Calculated properties

crystal, symmetry, system, theory, remark, result
monoclinic Ge3SeS2, P21/m, small electron polaron, r²SCAN+rVV10, no self-trapped carrier was found, trapping energy E_trap 0.00 eV
cubic Ga4AsP3, P-43m, hole trapped by its own lattice distortion, r²SCAN, no self-trapped carrier was found, trapping energy E_trap 0.00 eV
moganite (SiO2), C2/c, self-trapped electron, r²SCAN, -, trapping energy E_trap 0.16 eV; depth of the level below the bottom of the conduction band 3.50 eV; structural distortion energy ΔE_dist 3.34 eV
Na2HgO2, I4/mmm, self-trapped electron, r²SCAN, no self-trapped carrier was found, trapping energy E_trap 0.00 eV
monoclinic In7GaO12, C2/c, hole trapped by its own lattice distortion, r²SCAN, -, trapping energy E_trap 0.38 eV; energy level above the valence band maximum 1.17 eV; structural distortion energy ΔE_dist 0.79 eV; activation energy for hopping 0.23 eV
K3Cd2SbO6, C2/m, self-trapped hole, r²SCAN, -, trapping energy E_trap 0.38 eV; energy level above the valence band maximum 0.99 eV; structural distortion energy ΔE_dist 0.61 eV; activation energy for hopping 0.06 eV
tetragonal AgCu2NbSe4, P-42m, hole trapped by its own lattice distortion, r²SCAN+rVV10, no self-trapped carrier was found, trapping energy E_trap 0.00 eV
monoclinic Ag6W3O8(TeO3)4, C2/c, small electron polaron, r²SCAN, -, trapping energy E_trap 0.75 eV; depth of the level below the bottom of the conduction band 2.28 eV; structural distortion energy ΔE_dist 1.53 eV; activation energy for hopping 0.30 eV
marcasite iron disulfide, Pnnm, small electron polaron, r²SCAN, no self-trapped carrier was found, trapping energy E_trap 0.00 eV
ferroelectric lithium tantalate, R3c, hole trapped by its own lattice distortion, r²SCAN, -, trapping energy E_trap 0.79 eV; energy level above the valence band maximum 2.25 eV; structural distortion energy ΔE_dist 1.46 eV; activation energy for hopping 0.25 eV
hexagonal KAg5S3, P-62c, small electron polaron, r²SCAN, no self-trapped carrier was found, trapping energy E_trap 0.00 eV
spinel magnesium scandium selenide, -, small electron polaron, r²SCAN, no self-trapped carrier was found, trapping energy E_trap 0.00 eV